Computed values

r²SCAN gives an Ag-on-Rh substitution (AgRh) (11-fold site) in ZrRh5Si (space group P4/mmm, no. 123) (1 of 20 replaced) a ΔE_sub of 0.90 eV.
SevenNet-0 (machine-learned potential) predicts that a Ga-on-Sn substitution (GaSn) (site 3 of 3) in SrSn5Te6 (space group C2/m, no. 12) (1 of 15 replaced) has a ΔE_sub of 0.24 eV.
HSE06 gives In substituting for Cr (site 1 of 2) in Cr3C2 (space group Cmcm) (1 in 18) a ΔE_sub of 3.70 eV.
r²SCAN gives Pt substituting for Ni (site 2 of 3) in Ba6Ni5O15 (space group R32) (1 in 5) a ΔE_sub of 0.74 eV.
r²SCAN gives O substituting for N in Ti3ZnN (space group P63/mmc) (1 in 6) a ΔE_sub of -1.65 eV.
r²SCAN predicts that a vanadium-on-Ti substitution in SrTiSn3 (space group P63/mmc, no. 194) (1 of 6 replaced) has a ΔE_sub of 0.68 eV.
r²SCAN+SOC gives a Lu-on-Ca substitution (LuCa) (12-fold site) in Ca3Au2Zn2Sb4 (space group P-3m1, no. 164) (1 of 9 replaced) (remark: doubtful: it includes the strain energy of another functional's geometry) a ΔE_sub of 1.19 eV.
PET-OMat-S (machine-learned potential) predicts that La substituting for Y (13-fold site) in MgY2 (space group P4/mmm) (1 in 16) has a ΔE_sub of 0.03 eV.